Nb5IrRh4 (space group P4/mmm), (110) surface, 6.0 Å film by r2SCAN+D3(BJ)-ATM => D(E) averaged from about 0.2 eV below to about 0.2 eV above E_F 0.976 states/eV per atom
Cr3CN (space group Cmcm) by DFT (LDA) => D(E) averaged from about 0.2 eV below to about 0.2 eV above E_F 0.917 states/eV per atom
ZnMg5 (space group P4/mmm), (110) surface, 4.5 Å slab by rev-vdW-DF2 => D(E) averaged from about 0.2 eV below to about 0.2 eV above E_F 0.622 states/eV per atom
lacunar spinel V4GeSe8 (space group F-43m), (001) surface, 10.0 Å film by BLYP => D(E) averaged from about 0.2 eV below to about 0.2 eV above E_F 0.336 states/eV per atom, spin polarization P close to the Fermi level -39.57 %, maximum atom-resolved spin moment 1.288 μ_B